Compound & Space group & System & Theory & Remark & ⁹¹Zr dipolar hyperfine term T (A∥ = a_iso + 2T) [MHz] \\
\hline
monoclinic ZrO₂ & P2₁/c & Zr vacancy defect (Vac(Zr)), charge -1, spin 1/2, about C1 symmetry, nucleus: Zr with 7 O at 2.04 to 2.39 Å, 3.34 Å from the atom with the most spin & PBEsol on HSE06 geometries & the state is in doubt; the isotropic part lacks core polarization & -0.25 \\